{"compound": "Ta2Ag", "space_group": "P-3m1", "method": "GGA-PBE", "bulk modulus B [GPa]": 162}
{"compound": "ScGaN2", "space_group": "P4/mmm", "method": "DFT-LDA", "bulk modulus B [GPa]": 224}